Calculated properties

gas-phase reaction Nb(OtBu)5 + NH3 → Nb(NH2)(OtBu)4 + tBuOH / transition-state theory on ωB97M(2)//PBE0-D3(BJ) (remark: not checked against measurements; the saddle lies below the separated products; the barrier from the reactants' complex may be much higher) / common logarithm of the pseudo-unimolecular rate constant in s⁻¹ at 200 °C with the co-reactant at 100 Pa: -1.0 / common logarithm of the pseudo-unimolecular rate constant in s⁻¹ at 300 °C with the co-reactant at 100 Pa: -0.6 / common logarithm of the pseudo-unimolecular rate constant in s⁻¹ at 400 °C with the co-reactant at 100 Pa: -0.3
gas-phase reaction Si2H6 + NH3 → SiH2(SiH3)(NH2) + H2 / transition-state theory on ωB97M(2)//PBE0-D3(BJ) (remark: not checked against measurements; the barrier from the reactants' complex may be much higher) / common logarithm of the pseudo-unimolecular rate constant in s⁻¹ at 200 °C with the co-reactant at 100 Pa: -15.6 / common logarithm of the pseudo-unimolecular rate constant in s⁻¹ at 300 °C with the co-reactant at 100 Pa: -12.3 / common logarithm of the pseudo-unimolecular rate constant in s⁻¹ at 400 °C with the co-reactant at 100 Pa: -9.9
the gas-phase reaction AsI3 + H2O → AsI2(OH) + HI / transition-state theory on PBE0-D3(BJ) (remark: not checked against measurements; the barrier from the reactants' complex may be much higher) / common logarithm of the pseudo-unimolecular rate constant in s⁻¹ at 200 °C with the co-reactant at 100 Pa: -4.9 / common logarithm of the pseudo-unimolecular rate constant in s⁻¹ at 300 °C with the co-reactant at 100 Pa: -3.6 / common logarithm of the pseudo-unimolecular rate constant in s⁻¹ at 400 °C with the co-reactant at 100 Pa: -2.6
gas-phase reaction ZnBr2 + H2O → ZnBr(OH) + HBr / transition-state theory on ωB97M(2)//ωB97M-V (remark: not checked against measurements; the saddle lies below the separated products; the barrier from the reactants' complex may be much higher) / common logarithm of the pseudo-unimolecular rate constant in s⁻¹ at 200 °C with the co-reactant at 100 Pa: -4.1 / common logarithm of the pseudo-unimolecular rate constant in s⁻¹ at 300 °C with the co-reactant at 100 Pa: -2.6 / common logarithm of the pseudo-unimolecular rate constant in s⁻¹ at 400 °C with the co-reactant at 100 Pa: -1.6
the gas-phase reaction SnBr4 + H2S → SnBr3(SH) + HBr / transition-state theory on CCSD(T)//PBE0-D3(BJ) (remark: not checked against measurements; the barrier from the reactants' complex may be much higher) / common logarithm of the pseudo-unimolecular rate constant in s⁻¹ at 200 °C with the co-reactant at 100 Pa: -7.2 / common logarithm of the pseudo-unimolecular rate constant in s⁻¹ at 300 °C with the co-reactant at 100 Pa: -5.4 / common logarithm of the pseudo-unimolecular rate constant in s⁻¹ at 400 °C with the co-reactant at 100 Pa: -4.1
gas-phase reaction ScCl3 + H2O → ScCl2(OH) + HCl / transition-state theory on r2SCAN-D4//ωB97M-V (remark: not checked against measurements; the saddle lies below the separated products; the reactants first form a complex; a lower saddle may have been missed; the barrier from the reactants' complex may be much higher) / common logarithm of the pseudo-unimolecular rate constant in s⁻¹ at 200 °C with the co-reactant at 100 Pa: 4.5 / common logarithm of the pseudo-unimolecular rate constant in s⁻¹ at 300 °C with the co-reactant at 100 Pa: 5.0 / common logarithm of the pseudo-unimolecular rate constant in s⁻¹ at 400 °C with the co-reactant at 100 Pa: 5.4
the gas-phase reaction SbI3 + HF → SbFI2 + HI / transition-state theory on PBE0-D3(BJ) (remark: not checked against measurements; the barrier from the reactants' complex may be much higher) / common logarithm of the pseudo-unimolecular rate constant in s⁻¹ at 200 °C with the co-reactant at 100 Pa: -4.1 / common logarithm of the pseudo-unimolecular rate constant in s⁻¹ at 300 °C with the co-reactant at 100 Pa: -2.8 / common logarithm of the pseudo-unimolecular rate constant in s⁻¹ at 400 °C with the co-reactant at 100 Pa: -1.9
gas-phase reaction PdCp(allyl) + H2O → Pd(allyl)(OH) + CpH / transition-state theory on ωB97M-V//PBE0-D3(BJ) (remark: not checked against measurements; the saddle lies below the separated products; the barrier from the reactants' complex may be much higher) / common logarithm of the pseudo-unimolecular rate constant in s⁻¹ at 200 °C with the co-reactant at 100 Pa: -6.5 / common logarithm of the pseudo-unimolecular rate constant in s⁻¹ at 300 °C with the co-reactant at 100 Pa: -4.5 / common logarithm of the pseudo-unimolecular rate constant in s⁻¹ at 400 °C with the co-reactant at 100 Pa: -3.5
gas-phase reaction Ir(hfac)(CO)2 + H2 → IrH(CO)2 + Hhfac, hfac: hexafluoroacetylacetonato / transition-state theory on ωB97M-V (remark: not checked against measurements; the saddle lies below the separated products; oxidative addition wasn't searched) / common logarithm of the pseudo-unimolecular rate constant in s⁻¹ at 200 °C with the co-reactant at 100 Pa: -9.1 / common logarithm of the pseudo-unimolecular rate constant in s⁻¹ at 300 °C with the co-reactant at 100 Pa: -5.5 / common logarithm of the pseudo-unimolecular rate constant in s⁻¹ at 400 °C with the co-reactant at 100 Pa: -3.7
gas-phase reaction Rh(acac)3 + HF → RhF(acac)2 + Hacac, acac: acetylacetonato / transition-state theory on r2SCAN-D4//PBE0-D3(BJ) (remark: not checked against measurements; the saddle lies below the separated products; the barrier from the reactants' complex may be much higher) / common logarithm of the pseudo-unimolecular rate constant in s⁻¹ at 200 °C with the co-reactant at 100 Pa: -6.5 / common logarithm of the pseudo-unimolecular rate constant in s⁻¹ at 300 °C with the co-reactant at 100 Pa: -4.7 / common logarithm of the pseudo-unimolecular rate constant in s⁻¹ at 400 °C with the co-reactant at 100 Pa: -3.5
gas-phase reaction Ru(Me-amd)2(CO)2 + H2 → RuH(Me-amd)(CO)2 + HMe-amd, Me-amd: N,N'-dimethylacetamidinato / transition-state theory on ωB97M-V//PBE0-D3(BJ) (remark: not checked against measurements; oxidative addition wasn't searched) / common logarithm of the pseudo-unimolecular rate constant in s⁻¹ at 200 °C with the co-reactant at 100 Pa: -6.7 / common logarithm of the pseudo-unimolecular rate constant in s⁻¹ at 300 °C with the co-reactant at 100 Pa: -4.7 / common logarithm of the pseudo-unimolecular rate constant in s⁻¹ at 400 °C with the co-reactant at 100 Pa: -3.3
the gas-phase reaction AuMe3(PMe3) + NH3 → AuMe2(NH2)(PMe3) + CH4 / transition-state theory on CCSD(T)//PBE0-D3(BJ) (remark: not checked against measurements; the barrier from the reactants' complex may be much higher) / common logarithm of the pseudo-unimolecular rate constant in s⁻¹ at 200 °C with the co-reactant at 100 Pa: -17.1 / common logarithm of the pseudo-unimolecular rate constant in s⁻¹ at 300 °C with the co-reactant at 100 Pa: -13.6 / common logarithm of the pseudo-unimolecular rate constant in s⁻¹ at 400 °C with the co-reactant at 100 Pa: -11.2
gas-phase reaction Ge(hfac)2 + H2O → Ge(OH)(hfac) + Hhfac, hfac: hexafluoroacetylacetonato / transition-state theory on ωB97M-V//PBE0-D3(BJ) (remark: not checked against measurements; the saddle lies below the separated products; the reactants first form a complex; the barrier from the reactants' complex may be much higher) / common logarithm of the pseudo-unimolecular rate constant in s⁻¹ at 200 °C with the co-reactant at 100 Pa: 2.0 / common logarithm of the pseudo-unimolecular rate constant in s⁻¹ at 300 °C with the co-reactant at 100 Pa: 2.0 / common logarithm of the pseudo-unimolecular rate constant in s⁻¹ at 400 °C with the co-reactant at 100 Pa: 2.0